First-principles data

[r2SCAN+rVV10 with HSE06 band edges] Pna21 CdP2(100) on R-3 BaSnF6(10-10): band offset VBM(CdP2) − VBM(BaSnF6) = 6.36 eV, band offset CBM(CdP2) − CBM(BaSnF6) = 0.724 eV